Calculations on LiEr2(SO4)2F3 (Pbcn) with DFT-r2SCAN yield an electron effective mass of 1.90 mₑ.